| crystal | symmetry | theory | result |
|---|---|---|---|
| Na3Sb(BO3)(PO4) | P21/m | DFT (r2SCAN) | nearest-neighbour bond length d(B–O) 1.33 angstrom; nearest-neighbour bond length d(P–O) 1.50 angstrom; nearest-neighbour bond length d(Sb–O) 2.02 angstrom; nearest-neighbour bond length d(Na–O) 2.29 angstrom |
| PuGa3 | R-3m | DFT (r2SCAN) | minimum Ga–Ga interatomic distance 2.68 angstrom; nearest-neighbour bond length d(Pu–Ga) 2.99 angstrom |
| SrErCuS3 | No. 63 | DFT (r2SCAN) | nearest-neighbour bond length d(Cu–S) 2.31 angstrom; nearest-neighbour bond length d(Er–S) 2.71 angstrom; nearest-neighbour bond length d(Sr–S) 2.98 angstrom |
| AgAu3Sn2 | No. 63 | DFT (r2SCAN) | nearest-neighbour bond length d(Au–Sn) 2.79 angstrom; nearest-neighbour bond length d(Ag–Au) 2.84 angstrom |
| RuPdCuGe | No. 216 | DFT (r2SCAN) | nearest-neighbour bond length d(Pd–Cu) 2.59 angstrom; nearest-neighbour bond length d(Ru–Cu) 2.59 angstrom; nearest-neighbour bond length d(Ru–Ge) 2.59 angstrom |
| K4CaCl6 | No. 167 | r2SCAN+rVV10 | nearest-neighbour bond length d(Ca–Cl) 2.70 angstrom; nearest-neighbour bond length d(K–Cl) 3.08 angstrom |
| C10H13BrN2O4 | No. 4 | r2SCAN+rVV10 | nearest-neighbour bond length d(H–N) 1.03 angstrom; nearest-neighbour bond length d(C–H) 1.08 angstrom; nearest-neighbour bond length d(C–O) 1.21 angstrom; nearest-neighbour bond length d(O–N) 1.23 angstrom; minimum C–C interatomic distance 1.38 angstrom; nearest-neighbour bond length d(H–Br) 2.31 angstrom |
| Cs2Cu3CoF12 | C2/m | r2SCAN+U | nearest-neighbour bond length d(Co–F) 1.84 angstrom; nearest-neighbour bond length d(Cu–F) 1.90 angstrom; nearest-neighbour bond length d(Cs–F) 3.02 angstrom |
| CuAgZnGa | F-43m | DFT (r2SCAN) | nearest-neighbour bond length d(Ag–Zn) 2.66 angstrom; nearest-neighbour bond length d(Cu–Ga) 2.66 angstrom; nearest-neighbour bond length d(Cu–Zn) 2.66 angstrom |
| Ge(IO3)4 | No. 2 | r2SCAN+rVV10 | nearest-neighbour bond length d(I–O) 1.77 angstrom; nearest-neighbour bond length d(Ge–O) 1.88 angstrom |
| ZnNiTe3O8 | No. 5 | r2SCAN+U | nearest-neighbour bond length d(Te–O) 1.88 angstrom; nearest-neighbour bond length d(Zn–O) 2.00 angstrom; nearest-neighbour bond length d(Ni–O) 2.02 angstrom |
| Ti4CuGaN2 | No. 187 | DFT (r2SCAN) | nearest-neighbour bond length d(Ti–N) 2.07 angstrom; nearest-neighbour bond length d(Ti–Cu) 2.70 angstrom; nearest-neighbour bond length d(Ti–Ga) 2.77 angstrom |
| YNbRu2 | No. 225 | DFT (r2SCAN) | nearest-neighbour bond length d(Nb–Ru) 2.82 angstrom; nearest-neighbour bond length d(Y–Ru) 2.82 angstrom |
| C22H13ClN2 | No. 2 | r2SCAN+rVV10 | nearest-neighbour bond length d(C–H) 1.08 angstrom; minimum C–C interatomic distance 1.21 angstrom; nearest-neighbour bond length d(C–N) 1.32 angstrom; nearest-neighbour bond length d(C–Cl) 1.74 angstrom |
| ErNiP | No. 194 | DFT (r2SCAN) | nearest-neighbour bond length d(Ni–P) 2.23 angstrom; nearest-neighbour bond length d(Er–Ni) 2.88 angstrom; nearest-neighbour bond length d(Er–P) 2.90 angstrom |
| Tl3CoBr5 | I4/mcm | r2SCAN+U+rVV10 | nearest-neighbour bond length d(Co–Br) 2.41 angstrom; nearest-neighbour bond length d(Tl–Br) 3.24 angstrom |
| ordered V5Ge1.5Si1.5 | No. 42 | DFT (r2SCAN) | minimum V–V interatomic distance 2.37 angstrom; minimum Ge–Ge interatomic distance 2.39 angstrom; nearest-neighbour bond length d(V–Si) 2.47 angstrom; nearest-neighbour bond length d(V–Ge) 2.52 angstrom |
| Rb3BiPu3S8 | R-3m | r2SCAN+rVV10 | nearest-neighbour bond length d(Pu–S) 2.76 angstrom; nearest-neighbour bond length d(Bi–S) 2.82 angstrom; nearest-neighbour bond length d(Rb–S) 3.32 angstrom |
| MgZnV2O6 | Cm | r2SCAN+U | nearest-neighbour bond length d(V–O) 1.65 angstrom; nearest-neighbour bond length d(Zn–O) 1.96 angstrom; nearest-neighbour bond length d(Mg–O) 1.99 angstrom |
| BaPt2O4 | I41/a | DFT (r2SCAN) | nearest-neighbour bond length d(Pt–O) 1.96 angstrom; nearest-neighbour bond length d(Ba–O) 2.68 angstrom |
| Rb2AuSbS4 | Pbcm | r2SCAN+rVV10 | nearest-neighbour bond length d(Au–S) 2.29 angstrom; nearest-neighbour bond length d(Sb–S) 2.31 angstrom; nearest-neighbour bond length d(Rb–S) 3.31 angstrom |
| SrNi2Si3 | No. 63 | DFT (r2SCAN) | nearest-neighbour bond length d(Ni–Si) 2.34 angstrom; nearest-neighbour bond length d(Sr–Si) 3.16 angstrom |
| La3Mg2Ag | No. 65 | DFT (r2SCAN) | nearest-neighbour bond length d(La–Ag) 3.25 angstrom; nearest-neighbour bond length d(La–Mg) 3.39 angstrom |
| C28H24HgN2O2S2 | P-1 | r2SCAN+rVV10 | nearest-neighbour bond length d(N–H) 1.02 angstrom; nearest-neighbour bond length d(H–C) 1.08 angstrom; nearest-neighbour bond length d(C–O) 1.24 angstrom; minimum C–C interatomic distance 1.39 angstrom; nearest-neighbour bond length d(C–S) 1.77 angstrom; nearest-neighbour bond length d(Hg–S) 2.36 angstrom |
| KCdAsCl6 | No. 149 | r2SCAN+rVV10 | nearest-neighbour bond length d(As–Cl) 2.51 angstrom; nearest-neighbour bond length d(Cd–Cl) 2.62 angstrom; nearest-neighbour bond length d(K–Cl) 3.08 angstrom |
| Ni5CuAl6 | Cmmm | DFT (r2SCAN) | nearest-neighbour bond length d(Ni–Al) 2.47 angstrom; nearest-neighbour bond length d(Cu–Al) 2.50 angstrom |
| Li4PmDy3Se8 | No. 166 | DFT (r2SCAN) | nearest-neighbour bond length d(Li–Se) 2.81 angstrom; nearest-neighbour bond length d(Dy–Se) 2.86 angstrom; nearest-neighbour bond length d(Pm–Se) 2.91 angstrom |
| V3PdPt4 | No. 47 | DFT (r2SCAN) | minimum Pt–Pt interatomic distance 2.71 angstrom; nearest-neighbour bond length d(V–Pt) 2.71 angstrom; nearest-neighbour bond length d(Pd–Pt) 2.74 angstrom |
| Ca6Si2NH | No. 14 | DFT (r2SCAN) | nearest-neighbour bond length d(Ca–N) 2.34 angstrom; nearest-neighbour bond length d(Ca–H) 2.52 angstrom; nearest-neighbour bond length d(Ca–Si) 3.04 angstrom |
| C6H12O4·H2O | No. 5 | r2SCAN+rVV10 | nearest-neighbour bond length d(H–O) 0.99 angstrom; nearest-neighbour bond length d(C–H) 1.09 angstrom |
| Y3Mg2Ir2PtZn | No. 38 | DFT (r2SCAN) | nearest-neighbour bond length d(Mg–Pt) 2.68 angstrom; nearest-neighbour bond length d(Pt–Zn) 2.68 angstrom; nearest-neighbour bond length d(Ir–Zn) 2.76 angstrom; nearest-neighbour bond length d(Y–Ir) 2.93 angstrom |
| C26H18Br4CuN4O2 | No. 2 | r2SCAN+rVV10 | nearest-neighbour bond length d(N–H) 1.01 angstrom; nearest-neighbour bond length d(H–C) 1.08 angstrom; nearest-neighbour bond length d(N–C) 1.32 angstrom; nearest-neighbour bond length d(C–O) 1.36 angstrom; minimum C–C interatomic distance 1.37 angstrom; nearest-neighbour bond length d(C–Br) 1.89 angstrom |